Calculated properties

We ran r2SCAN on Ag5Ga2 [No. 15] and found that its silver 4d density of states at the Fermi energy per eV per silver atom is 0.051, its gallium 4s density of states at the Fermi energy per eV per gallium atom is 0.092 and its gallium 4p density of states at the Fermi energy per eV per gallium atom is 0.43.

We ran r2SCAN on HfCo2Si2 [No. 139] and found that its hafnium 5d density of states at the Fermi energy per eV per hafnium atom is 0.59, its cobalt 3d density of states at the Fermi energy per eV per cobalt atom is 0.52 and its silicon 3p density of states at the Fermi energy per eV per silicon atom is 0.12.

We ran r2SCAN on Y4Al2O [No. 139] and found that its yttrium 4d density of states at the Fermi energy per eV per yttrium atom is 0.40, its aluminum 3p density of states at the Fermi energy per eV per aluminum atom is 0.26 and its oxygen 2p density of states at the Fermi energy per eV per oxygen atom is 0.019.

When KCu4Se3 [No. 123] is calculated with r2SCAN, the copper 3d density of states at the Fermi energy per eV per copper atom is 0.33 and the selenium 4p density of states at the Fermi energy per eV per selenium atom is 0.52.

We ran r2SCAN on CePtGe [No. 59] and found that its cerium 5d density of states at the Fermi energy per eV per cerium atom is 0.25, its cerium 4f density of states at the Fermi energy per eV per cerium atom is 1.71, its platinum 5d density of states at the Fermi energy per eV per platinum atom is 0.12, its germanium 4s density of states at the Fermi energy per eV per germanium atom is 0.010 and its germanium 4p density of states at the Fermi energy per eV per germanium atom is 0.20.

We ran r2SCAN+rVV10 on Pt3RhSe8 [R-3m] and found that its platinum 5d density of states at the Fermi energy per eV per platinum atom is 0.13, its rhodium 4d density of states at the Fermi energy per eV per rhodium atom is 0.46 and its selenium 4p density of states at the Fermi energy per eV per selenium atom is 0.35.

We ran r2SCAN on MoRu7 [No. 187] and found that its molybdenum 4d density of states at the Fermi energy per eV per molybdenum atom is 0.36 and its ruthenium 4d density of states at the Fermi energy per eV per ruthenium atom is 0.73.

We ran r2SCAN on MgAuZn11 [No. 12] and found that its gold 5d density of states at the Fermi energy per eV per gold atom is 0.063 and its zinc 3d density of states at the Fermi energy per eV per zinc atom is 0.007.

When PrCo3P2 [No. 59] is calculated with r2SCAN, the praseodymium 5d density of states at the Fermi energy per eV per praseodymium atom is 0.46, the cobalt 3d density of states at the Fermi energy per eV per cobalt atom is 0.62 and the phosphorus 3p density of states at the Fermi energy per eV per phosphorus atom is 0.21.

When YbZnSn [No. 186] is calculated with r2SCAN, the ytterbium 5d density of states at the Fermi energy per eV per ytterbium atom is 0.22, the ytterbium 4f density of states at the Fermi energy per eV per ytterbium atom is 0.49, the zinc 3d density of states at the Fermi energy per eV per zinc atom is 0.005, the tin 5s density of states at the Fermi energy per eV per tin atom is 0.005 and the tin 5p density of states at the Fermi energy per eV per tin atom is 0.11.

When Ba3InSb2O9 [No. 164] is calculated with r2SCAN, the barium 5d density of states at the Fermi energy per eV per barium atom is 0.001, the indium 5s density of states at the Fermi energy per eV per indium atom is 0.034, the indium 5p density of states at the Fermi energy per eV per indium atom is 0.020, the antimony 5s density of states at the Fermi energy per eV per antimony atom is 0.13, the antimony 5p density of states at the Fermi energy per eV per antimony atom is 0.029 and the oxygen 2p density of states at the Fermi energy per eV per oxygen atom is 0.030.

When Mg2Ir12P7 [No. 174] is calculated with r2SCAN, the iridium 5d density of states at the Fermi energy per eV per iridium atom is 0.56 and the phosphorus 3p density of states at the Fermi energy per eV per phosphorus atom is 0.18.

We ran r2SCAN on TiVZn4 [No. 123] and found that its titanium 3d density of states at the Fermi energy per eV per titanium atom is 0.64, its vanadium 3d density of states at the Fermi energy per eV per vanadium atom is 0.69 and its zinc 3d density of states at the Fermi energy per eV per zinc atom is 0.008.

We ran r2SCAN on Ca4Au5Ga3 [No. 8] and found that its calcium 3d density of states at the Fermi energy per eV per calcium atom is 0.32, its gold 5d density of states at the Fermi energy per eV per gold atom is 0.069, its gallium 4s density of states at the Fermi energy per eV per gallium atom is 0.046 and its gallium 4p density of states at the Fermi energy per eV per gallium atom is 0.69.

When Li4RhPdTl2 [No. 115] is calculated with r2SCAN, the rhodium 4d density of states at the Fermi energy per eV per rhodium atom is 0.78, the palladium 4d density of states at the Fermi energy per eV per palladium atom is 0.21, the thallium 6s density of states at the Fermi energy per eV per thallium atom is 0.063 and the thallium 6p density of states at the Fermi energy per eV per thallium atom is 0.76.

When Au2AlSn2 [No. 36] is calculated with r2SCAN, the gold 5d density of states at the Fermi energy per eV per gold atom is 0.056, the aluminum 3p density of states at the Fermi energy per eV per aluminum atom is 0.27, the tin 5s density of states at the Fermi energy per eV per tin atom is 0.036 and the tin 5p density of states at the Fermi energy per eV per tin atom is 0.33.